DFT results

hydroxylated monoclinic ZrO2(-111), with 4.5 bridging OH per nm², surface Zr atom (bonded to 6 O, and to Br of the adsorbate; 1.6 Å below the adsorbate-free surface's top heavy atom) beside intact adsorbed HBr, coverage 0.75 per nm²; HSE06 ΔSCF on r²SCAN+rVV10 geometries (remark: its lab check passed, but had no case like this; its calibration, in a metal, may not carry over; at best metastable, as a reacted form is lower; less sure for a transition metal in a compound); Zr 3d5/2 binding energy (referenced to the vacuum level of the adsorbate-free surface, calibrated to one measured line) 185.90 eV